Computed values

Crystal; Symmetry; Case; Theory; Remark; Result; measured
VCoSi; P-62m; -; DFT (PBEsol); -; "density 6.529 g/cm³; mean distance to the nearest neighbour 2.334 Å; lattice constant a 5.900 Å; lattice constant c 3.491 Å; mean distance from the V site to its 15 nearest neighbours 2.734 Å"; -
PdNi₂AuIn₂; #65; -; r2SCAN meta-GGA; -; "density 10.14 g/cm³; mean distance to the nearest neighbour 2.618 Å; lattice constant a 5.492 Å; lattice constant b 8.896 Å; lattice constant c 4.359 Å; mean distance from the Au site to its 6 nearest neighbours 2.658 Å"; -
Ba₆MgLi; #139; -; r2SCAN meta-GGA; -; "density 3.229 g/cm³; mean distance to the nearest neighbour 3.939 Å; lattice constant a 6.268 Å; lattice constant c 22.39 Å; mean distance from the Li site to its 8 nearest neighbours 3.775 Å"; -
cubic perovskite strontium metasilicate; -; under biaxial strain of -1.5% in the (001) plane; HSE06 hybrid DFT; -; "density 5.665 g/cm³; mean distance to the nearest neighbour 1.959 Å; shortest distance from Si to its first shell of neighbours 1.799 Å; longest distance from Si to its first shell of neighbours 1.853 Å; strain normal to the (001) plane 1.479 %"; unstrained SrSiO3 (monoclinic, C2/c): density = 3.65 g/cm³
KHI₂; #166; -; HSE06 hybrid DFT; -; "density 2.586 g/cm³; mean distance to the nearest neighbour 2.326 Å; lattice constant a 5.542 Å; lattice constant c 21.29 Å; mean distance from the I site to its first shell of neighbours 1.903 Å"; -
NbSn₂Te₆; #12; -; r2SCAN+D3(BJ); -; "density 6.554 g/cm³; mean distance to the nearest neighbour 2.848 Å; lattice constant a 14.57 Å; lattice constant b 3.918 Å; lattice constant c 9.928 Å; β of the conventional cell 101.5 °"; -
CaCoNiPb2; P42/mmc; -; r2SCAN meta-GGA; -; "density 8.498 g/cm³; mean distance to the nearest neighbour 2.760 Å; lattice constant a 4.443 Å; lattice constant c 11.33 Å; mean distance from the Pb site to its 5 nearest neighbours 2.672 Å"; -
rocksalt tin monosulfide; #225; -; r2SCAN meta-GGA; -; "density 5.106 g/cm³; mean distance to the nearest neighbour 2.905 Å; lattice constant a 5.810 Å; mean distance from the Sn site to its 6 nearest neighbours 2.905 Å"; "a = 5.8 Å (NaCl type, 298 K); SnS (orthorhombic, Pnma): density = 5.08 g/cm³"
Ga₅Sb₂AsTe₃; #25; -; r2SCAN meta-GGA; -; "density 5.412 g/cm³; mean distance to the nearest neighbour 2.561 Å; lattice constant a 4.215 Å; lattice constant b 12.73 Å; lattice constant c 6.004 Å; mean distance from the Te site to its first shell of neighbours 2.647 Å"; -
GaSb3P3As; Pm; -; DFT (PBEsol); -; "density 5.724 g/cm³; mean distance to the nearest neighbour 2.566 Å; lattice constant a 6.665 Å; lattice constant b 3.885 Å; lattice constant c 7.016 Å; β of the conventional cell 105.7 °"; -
Ba₂BiVN₄; #99; -; r2SCAN meta-GGA; -; "density 6.794 g/cm³; mean distance to the nearest neighbour 2.225 Å; lattice constant a 4.063 Å; lattice constant c 8.746 Å; mean distance from the Bi site to its 5 nearest neighbours 2.383 Å"; -
NiAu₅; #10; -; DFT (PBEsol); -; "density 17.82 g/cm³; mean distance to the nearest neighbour 2.782 Å; lattice constant a 4.033 Å; lattice constant b 4.035 Å; lattice constant c 6.290 Å; β of the conventional cell 108.3 °"; -
Gd₃Fe₅O₁₂; #230; -; DFT (PBEsol); doubtful: the run may have ended in a false, metastable or unconverged electronic or spin state; "density 6.841 g/cm³; mean distance to the nearest neighbour 1.945 Å; lattice constant a 12.23 Å; mean distance from the Fe site to its first shell of neighbours 1.891 Å"; density = 6.436 g/cm³ (garnet, theoretical density from lattice constant), a = 12.471 Å (garnet, 298 K)
Mg₂HgC₃N₆; #12; -; r2SCAN meta-GGA; -; "density 4.311 g/cm³; mean distance to the nearest neighbour 1.490 Å; lattice constant a 5.857 Å; lattice constant b 10.16 Å; lattice constant c 5.137 Å; β of the conventional cell 111.5 °"; -
Ti8V; I4/mmm; -; DFT (PBEsol); -; "density 4.971 g/cm³; mean distance to the nearest neighbour 2.699 Å; lattice constant a 9.497 Å; lattice constant c 3.214 Å; mean distance from the Ti site to its first shell of neighbours 2.874 Å"; -
gallium oxybromide; #59; -; r2SCAN+D3(BJ); -; "density 5.209 g/cm³; mean distance to the nearest neighbour 2.117 Å; lattice constant a 3.382 Å; lattice constant b 3.705 Å; lattice constant c 8.427 Å; mean distance from the Ga site to its 4 nearest neighbours 2.017 Å"; -